Simulation summary

When PbSnH2Cl8 in C2/m is calculated with r2SCAN+rVV10, the average atomic basin volume of lead from Bader analysis is 25.1 Å3, the average atomic basin volume of tin from Bader analysis is 12.4 Å3, the average atomic basin volume of hydrogen from Bader analysis is 3.2 Å3 and the average atomic basin volume of chlorine from Bader analysis is 31.4 Å3. We ran r2SCAN+rVV10 on KAgZnCl₄ in P2₁/m and found that its average atomic basin volume of potassium from Bader analysis is 21.2 Å3, its average atomic basin volume of silver from Bader analysis is 20.1 Å3, its average atomic basin volume of zinc from Bader analysis is 11.6 Å3 and its average atomic basin volume of chlorine from Bader analysis is 30.1 Å3. We ran r²SCAN on CaPt2ZnSi2 in P-3m1 and found that its average atomic basin volume of calcium from Bader analysis is 13.7 Å3, its average atomic basin volume of platinum from Bader analysis is 25.5 Å3, its average atomic basin volume of zinc from Bader analysis is 10.9 Å3 and its average atomic basin volume of silicon from Bader analysis is 14.8 Å3. We ran r²SCAN on CoPt7 in Fm-3m and found that its average atomic basin volume of cobalt from Bader analysis is 10.0 Å3 and its average atomic basin volume of platinum from Bader analysis is 15.7 Å3. We ran r²SCAN on LiCmMo₂O₈ in I4̄ and found that its average atomic basin volume of lithium from Bader analysis is 4.0 Å3, its average Bader volume of Cm is 16.2 Å3, its average atomic basin volume of molybdenum from Bader analysis is 9.6 Å3 and its average atomic basin volume of oxygen from Bader analysis is 14.2 Å3. When RbPdRu₂O₈ in C2/m is calculated with r²SCAN, the average atomic basin volume of rubidium from Bader analysis is 26.0 Å3, the average atomic basin volume of palladium from Bader analysis is 12.6 Å3, the average atomic basin volume of ruthenium from Bader analysis is 12.5 Å3 and the average atomic basin volume of oxygen from Bader analysis is 15.5 Å3. When C8H22N2O7 in P21 is calculated with r2SCAN+rVV10, the average atomic basin volume of carbon from Bader analysis is 7.0 Å3, the average atomic basin volume of hydrogen from Bader analysis is 4.2 Å3, the average atomic basin volume of oxygen from Bader analysis is 18.0 Å3 and the average atomic basin volume of nitrogen from Bader analysis is 12.3 Å3. We ran r²SCAN on Ti₂Ta in P1̄ and found that its average atomic basin volume of titanium from Bader analysis is 15.2 Å3 and its average atomic basin volume of tantalum from Bader analysis is 22.5 Å3. We ran r²SCAN on Y₂RhSn₄ in Amm2 and found that its average atomic basin volume of yttrium from Bader analysis is 17.7 Å3, its average atomic basin volume of rhodium from Bader analysis is 22.9 Å3 and its average atomic basin volume of tin from Bader analysis is 28.7 Å3. We ran r²SCAN on BaPdIn4 in Pmma and found that its average atomic basin volume of barium from Bader analysis is 29.3 Å3, its average atomic basin volume of palladium from Bader analysis is 22.4 Å3 and its average atomic basin volume of indium from Bader analysis is 27.0 Å3. When BaScBSe4 in P21/m is calculated with r²SCAN, the average atomic basin volume of barium from Bader analysis is 27.3 Å3, the average atomic basin volume of scandium from Bader analysis is 11.5 Å3, the average atomic basin volume of boron from Bader analysis is 6.4 Å3 and the average atomic basin volume of selenium from Bader analysis is 31.2 Å3. When SrPbCdO2Cl2 in Cm is calculated with r²SCAN, the average atomic basin volume of strontium from Bader analysis is 18.4 Å3, the average atomic basin volume of lead from Bader analysis is 25.1 Å3, the average atomic basin volume of cadmium from Bader analysis is 16.7 Å3, the average atomic basin volume of oxygen from Bader analysis is 15.1 Å3 and the average atomic basin volume of chlorine from Bader analysis is 30.6 Å3. We ran r2SCAN+rVV10 on Mn₃Cr₂Te₈ in P3̄m1 and found that its average atomic basin volume of manganese from Bader analysis is 12.7 Å3, its average atomic basin volume of chromium from Bader analysis is 12.2 Å3 and its average atomic basin volume of tellurium from Bader analysis is 34.6 Å3. We ran r2SCAN+rVV10 on La₄CSb₂ in I4/mmm and found that its average atomic basin volume of lanthanum from Bader analysis is 25.1 Å3, its average atomic basin volume of carbon from Bader analysis is 16.7 Å3 and its average atomic basin volume of antimony from Bader analysis is 48.7 Å3. We ran r²SCAN on SrLaScO₄ in I4mm and found that its average atomic basin volume of strontium from Bader analysis is 16.9 Å3, its average atomic basin volume of lanthanum from Bader analysis is 19.2 Å3, its average atomic basin volume of scandium from Bader analysis is 7.8 Å3 and its average atomic basin volume of oxygen from Bader analysis is 14.6 Å3. When NaTlAg₂Te₂ in P3̄m1 is calculated with r2SCAN+rVV10, the average atomic basin volume of sodium from Bader analysis is 9.9 Å3, the average atomic basin volume of thallium from Bader analysis is 29.9 Å3, the average atomic basin volume of silver from Bader analysis is 24.2 Å3 and the average atomic basin volume of tellurium from Bader analysis is 38.0 Å3.